Simulation summary

With rev-vdW-DF2, we obtain for the reaction Ir(MeCp)(cod)* + O* → Ir(cyclo[C(CH2)CHCHCHCH])(cod)* + OH* on Ir(211) (cod: 1,5-cyclooctadiene) a transition-state C–H bond length for the bond being broken of 1.42 Å, a d(H–O) at the transition state for the incipient bond of 1.16 Å, a magnitude of the TS imaginary frequency with the slab atoms held fixed of 1278 1/cm, a net Bader charge on the adsorbate in the activated complex of -0.67 e and a zero-point energy contribution to the forward activation barrier of -0.12 eV. With transition-state theory on rev-vdW-DF2//r²SCAN+rVV10, we obtain for the reaction O-H* + Hf(NMe2)4 → O-Hf(NMe2)3* + HNMe2 (Hf(NMe2)4 = tetrakis(dimethylamido)hafnium) at a full inhibitor layer of butyltrihydroxysilane (bound by Si(nBu)(OH)3 + H* → SiC4H11O2* + H2O; 2.8 per nm²), less one molecule per cell, on amorphous SiO2 with 4.1 OH/nm² (1.45 nm² periodic slab, gas held at 10 Pa) (remark: not checked against measurements; one patch of a glass that a learned potential made; the slab has a lower form; with estimated vibrations) an Arrhenius activation energy for desorption of the gaseous product at 250 °C of 0.53 eV and a decadic logarithm of the rate constant for release of the gaseous product from the surface in s⁻¹ at 250 °C of 11.7. With TASK, we obtain for an O vacancy near the interface of amorphous HfO2 on amorphous InGa3Zn2O8 (6.3 Å into the amorphous InGa3Zn2O8 from interface 2, at a site bonded to 3 Ga + 1 Zn) (remark: one site in one model; a metastable level in HSE06; the glass itself may hold the carrier; the same calculation in HSE06 missed its lab check) an Et − Ev (+1/0), a-InGa3Zn2O8 of 0.67 eV. Calculations on an H atom (of a hydroxyl; nearest O at 0.973 and 2.00 Å; its O has Ga at 1.88 Å (which has 4 O), In at 2.14 Å (6 O)) at interstitial H (charge +1; as a hydroxyl; nearest metals Ga at 2.4 Å, Ga at 2.6 Å, In at 2.7 Å, Ga at 2.9 Å and Ga at 3.6 Å) in amorphous In-Ga oxide (In:Ga = 1:5) with LAK on r²SCAN geometries (remark: such values missed their lab check, which had only other elements; a learned potential made the glass) yield a ²H QCC (C_Q) of 0.269 MHz and an EFG asymmetry parameter η of 0.06. Calculations on Ru_Ge in α-quartz GeO2 with HSE06 (remark: not converged with the cell's size; less sure for a partly filled d or f shell; a charge may not be stable; the carriers may be the host's own; the host's gap may be too narrow) yield a (2+/3+) thermodynamic transition level above the valence band edge of 0.29 eV and a (2+/3+) thermodynamic transition level below the conduction band edge of 5.56 eV. Calculations on an O atom (bonded to 4 Zn; 3.23 Å from the defect) at an O vacancy (charge 0; the missing O was bonded to 4 Zn; nearest metals Zn at 1.5 Å, Zn at 1.8 Å, Zn at 1.9 Å, Zn at 3.2 Å and Zn at 3.3 Å) in amorphous In-Ga-Zn oxide (In:Ga:Zn = 1:1:4) with r²SCAN (remark: not checked against measurements; a learned potential made the glass; with the core hole its sign may differ) yield an O 1s XPS binding energy shift (initial-state approximation) referenced to the mean of all O sites in the defect-free film of -0.10 eV and an O 1s binding energy shift in the initial-state approximation, relative to the same atom without the defect of -0.07 eV. With HSE06 ΔSCF on r²SCAN geometries, we obtain for an O atom (neighbours Ga at 1.85 Å (which has 5 O), Ga at 1.93 Å (4 O), In at 2.09 Å (6 O); 3.81 Å from the defect) at interstitial H (charge -1; as H on metal; nearest metals In at 1.8 Å, Ga at 1.9 Å, Ga at 3.2 Å, In at 3.3 Å and Ga at 3.7 Å) in amorphous In-Ga oxide (In:Ga = 1:2) (remark: not checked against measurements; a learned potential made the glass; usually not the lowest form at this charge; without the cell's charged background, about 0.2 eV higher per unit of positive charge) an O 1s core-level binding energy shift relative to the O average in the defect-free film of -0.56 eV. Calculations on the reaction C2H5S* + H2 → EtSH + H* at a full inhibitor layer of ethanethiol (bound by EtSH → C2H5S* + ½ H2; 5.9 per nm²) on clean molybdenum (110) surface (slab cell with a surface area of 1.54 nm²) with rev-vdW-DF2//r²SCAN+rVV10 (remark: r2SCAN+rVV10 missed its lab check on layers' densities and losses; a higher saddle may lie on the way; an unconfirmed saddle) yield an apparent activation energy relative to the separated reactants of 0.78 eV and a highest barrier measured from an on-path minimum of 1.51 eV. With r²SCAN+rVV10, we obtain for CH4 on a single free h-BN sheet (molecular adsorbate, areal density 0.74 nm⁻²) (remark: not checked against measurements) an adsorption energy, negative when adsorption is favourable of -0.13 eV. With HSE06 on r²SCAN geometries, we obtain for an In atom (bonded to 5 O; 3.79 Å from the defect) at an O vacancy holding two H (charge 0; as two H on metals; the missing O was bonded to 1 In, 1 Ga and 1 Zn; nearest metals Ga at 1.7 Å, Zn at 1.8 Å, In at 2.7 Å, Zn at 2.8 Å and In at 3.5 Å) in underdense amorphous InGaZnO4 of density 5.24 g/cm³ (remark: such values missed their lab check, which had only other elements; a learned potential made the glass) a QCC C_Q for In-115 of 282 MHz. With ωB97M-V//ωB97X-D3(BJ), we obtain for gaseous Fe(C2H4)(CO)4 (name: tetracarbonyl(ethylene)iron) (remark: not checked against measurements; the double hybrid and the other functionals disagree) a vertical ionization energy of 8.05 eV, an adiabatic ionisation energy of 7.12 eV and an adiabatic EA (anion relaxes to weakly associated fragments) of 0.93 eV. With r²SCAN+rVV10, we obtain for Ge-doped m-ZrO2 (space group P21/c), 6.25 cat.% Ge, with uncompensated O vacancies at 1.56% of O sites (unstressed, disorder represented by a single Zr30Ge2O63 quasirandom cell) (remark: not checked against measurements) a computed band-gap energy (counting any defect levels) of 2.80 eV. With PBEsol, we obtain for the band of the antisymmetric C-H stretch of CH3 bonded to Si (2 modes per cell) at the reacting site before the step Cl* + SiMe3* → SiMe3Cl (earlier: SiMe3Cl dissociates at its bond to Cl) on bare Ru(0001) (1.0 nm² cell) (remark: not checked against measurements) an IR intensity per cell with the field normal to the surface of 1.9 km/mol. With PBEsol, we obtain for hexagonal NbSi2 (remark: not checked against measurements) an electron-phonon mass enhancement parameter λ of 0.355, a λtr along the a axis of 0.352, a λtr along the c axis of 0.322 and an Allen-Dynes logarithmic average phonon frequency of 28.4 meV. Calculations on the B–S pair (neutral atoms, isolated) (most stable electronic state found, E = 0 for the dissociated atoms) with scalar-relativistic CCSD(T) (remark: not checked against measurements) yield an interaction energy at a separation of 1.3 Å of -2.055 eV and an interaction energy at a separation of 1.4 Å of -4.265 eV. Calculations on an ordered monolayer of the carboxylic acid C5H10O2 (R-COOH → RCOO* + ½ H2, R = butyl) on bare Cu(100) substrate (surface density 4.51 molecules per nm², 2 in each cell) with rev-vdW-DF2 (remark: this kind of calculation missed its lab check; such changes were mostly too negative) yield a work-function modification Δϕ due to the coating of -1.00 eV. Calculations on the gas-phase unimolecular decomposition of the PO2H cation to PO2 + H⁺ with ωB97M-V//ωB97X-D3(BJ) (remark: not checked against measurements) yield a 0 K dissociation energy of 4.56 eV. With PBEsol + non-self-consistent spin-orbit coupling on rescaled r²SCAN geometries, we obtain for a self-supporting film (orientation (112), thickness 1.74 nm) of tetragonal TaP (space group No. 109) ([1-10] transport at 300 K, 16 atomic planes, top and bottom surfaces differ, upper one terminated by Ta) (remark: not checked against measurements; functionals differ widely on its moments) a ballistic conductance per unit width G/W of 3.53 G₀/nm, a G_ballistic/A of 0.158 ×10¹⁵ S/m², a conductance per unit cross section relative to bulk in the ballistic limit of 4.14 and an electrical conductivity normalized to the bulk value for the same constant relaxation time of 1.87. Calculations on the initial uptake of tricarbonyl(trimethylenemethane)ruthenium with no inhibitor on bare Co(0001) versus amorphous SiO2 with 4.1 OH per nm² (precursor at 10 Pa) with transition-state theory on r²SCAN+rVV10 (no better than guessing on published processes) (remark: this method missed its lab check on sticking probabilities; first steps on ideal surfaces, not a film's selectivity; one patch of a glass that a learned potential made; the reference surface relaxed to a lower form; the slab has a lower form; this approach missed its lab check on selectivity; uptake on Co(0001) may be too high) yield a log10 of the relative uptake rate on Co(0001) versus SiO2 at 150 °C of 7.6. Calculations on H_i-H_i in zircon (ZrSiO4) (lowest formation energy configuration for each q) with r²SCAN (remark: the pair may not be bound; not checked against measurements) yield a defect relaxation volume in charge state +2 at EF = E_VBM of 4.1 Å3, a trace of the relaxation volume tensor for q = +2, EF at the CBM of 12.9 Å3, a gradient of formation energy against tensile biaxial strain, (001) plane, charge +2, p-type limit (EF at VBM) of -76 meV/%, a minimum ∂E_form/∂ε over orientations, uniaxial tension along [100] with lateral relaxation, charge state +2, Fermi level at Ev of -42 meV/% and a maximum strain derivative of the defect formation energy over orientations, uniaxial tension along [100], charge state +2, Fermi level at the VBM of -31 meV/%. With B2GP-PLYP-D3(BJ)//ωB97X-D3(BJ), we obtain for gaseous MoO2(OMe)2 (name: dimethoxodioxomolybdenum) (remark: not checked against measurements) an adiabatic ionisation energy of 10.30 eV, a vertical electron affinity (VEA) of -0.36 eV, an AEA of 1.09 eV and a first VDE of the corresponding monoanion of 1.84 eV. With r²SCAN, we obtain for cleavage on the (11-20) plane of Si3N4 (space group P63/m) (β-Si3N4-type structure, a cut that shares one atomic plane's atoms between the two sides, with N outermost on both sides) (remark: this cut was chosen for its relaxed work, and a flat one may break fewer bonds) a cohesive stress at a rigid separation of 0.15 Å of 38.2 GPa, a cohesive stress at a rigid separation of 0.3 Å of 55.0 GPa, a cohesive stress at a rigid separation of 0.45 Å of 60.0 GPa, a cohesive stress at a rigid separation of 0.6 Å of 58.5 GPa, a cohesive stress at a rigid separation of 0.8 Å of 52.0 GPa and a cohesive stress at a rigid separation of 1.05 Å of 41.5 GPa. Calculations on the reaction GeH4(g) → GeH3* + H* (dissociative adsorption; GeH3 goes to the Si adatom and H to the Si rest atom) at an adatom and the nearest rest atom (bare Si and bare Si) on clean Si(111)-(2×2) adatom reconstruction (lateral cell area of 1.54 nm²) with transition-state theory on rev-vdW-DF2//r²SCAN+rVV10 (remark: r2SCAN+rVV10 missed its lab check on barriers) yield a log10 of the rate in s⁻¹ per unoccupied site for gas-phase reactant at 1 Torr crossing the barrier at 400 °C of 0.0, a log10 of the rate in s⁻¹ per unoccupied site for gas-phase reactant at 1 Torr crossing the barrier at 600 °C of 1.0, a log10 of the rate in s⁻¹ per unoccupied site for gas-phase reactant at 1 Torr crossing the barrier at 800 °C of 1.6, a log10 of the rate in s⁻¹ per unoccupied site for gas-phase reactant at 1 Torr crossing the barrier at 1000 °C of 2.1, a log10[k(400 °C)/s⁻¹], starting from the adsorbed state of 6.5 and a log10[k(600 °C)/s⁻¹], starting from the adsorbed state of 7.7. Calculations on the gas-phase reaction AlCl2(NHEt) → AlHCl2 + HN=CHMe with ωB97M(2)//PBE0-D3(BJ) (remark: not checked against measurements) yield a heat of reaction at 298 K (ΔH, negative if exothermic) of 180.0 kJ/mol. Calculations on a shorted capacitor of wurtzite ZnO (0001) between Al(111) electrodes (8 cation planes thick, fcc Al strained to fit the film, single domain) with PBEsol on r²SCAN+rVV10 geometries (remark: the same calculation in r2SCAN+rVV10 missed its lab check; an electrode reconstructed; an interface reacted; sensitive to the k-mesh; carriers spilled into the film in r2SCAN+rVV10, so barriers and fields reflect a pinned band edge, not the interface; includes any change in the interface's bonding) yield a Φn(P away from electrode) − Φn(P toward electrode) of -0.01 eV. Calculations on the gas-phase dissociation AlMe(SiH3) → Al(SiH3) + CH3 with PBE0-D3(BJ)//ωB97X-D3(BJ) (remark: not checked against measurements) yield a bond dissociation energy (BDE) at 0 K of 2.18 eV. With r²SCAN + Boltzmann transport, we obtain for A15 Mo3Sn (remark: this method missed its lab check) a λ_mfp at 295 K, from ρλ/ρe-ph of 5.56 nm and an electronic mean free path at 295 K, weighted by contribution to the current of 5.73 nm. With scalar-relativistic CCSD(T), we obtain for the Li–Mg pair (neutral atoms, isolated) (energies in the center-of-mass system, collision at zero impact parameter, lowest state found) (remark: not checked against measurements) a minimum internuclear distance at a collision energy of 1000 eV of 0.1891 Å and a minimum internuclear distance at a collision energy of 3000 eV of 0.0979 Å. With ωB97X-D3(BJ), we obtain for gaseous Al(iBu)2⁻ (singlet, anion of: diisobutylaluminium) a ZPE correction of 6.544 eV. With r²SCAN, we obtain for an O atom (bonded to 2 In and 1 Ga; 3.68 Å from the defect) at an O vacancy holding two H (charge +2; as one H on metal and a hydroxyl; the missing O was bonded to 1 In and 2 Ga; nearest metals In at 2.0 Å, Ga at 2.2 Å, Ga at 2.2 Å, Ga at 3.2 Å and In at 3.3 Å) in a-InGaO (In:Ga = 1:1) (remark: not checked against measurements; a learned potential made the glass; the structure isn't a minimum in HSE06; without the cell's charged background, about 0.2 eV higher per unit of positive charge; with the core hole its sign may differ) an O 1s XPS binding energy shift (initial-state approximation) referenced to the mean of all O sites in the defect-free film of -0.30 eV and an O 1s binding energy shift in the initial-state approximation, relative to the same atom without the defect of -0.15 eV. With rev-vdW-DF2//r²SCAN+rVV10, we obtain for the reaction Hacac → acac* + H* (by O-H scission, with the H going to the surface's N; Hacac = acetylacetone (enol)) on clean TiN (100) facet (slab cell with a surface area of 1.16 nm²) (remark: not checked against measurements) a ΔE, separated reactants → adsorbed products of -1.25 eV. With HISS, we obtain for interstitial-type H defect near the boundary of non-crystalline Al2O3 on non-crystalline InGaZn4O7 (z = 3.9 Å into a-InGaZn4O7 (z = 0 at interface 2), nearest bonded atoms 1 O at q = +1, 1 In and 1 Zn at q = -1) (remark: one site in one model; shallow levels aren't counted; includes a wider rearrangement of the stack; its depth differs with its charge) a q for E_VBM ≤ EF ≤ E_CBM in a-InGaZn4O7 of 1 e.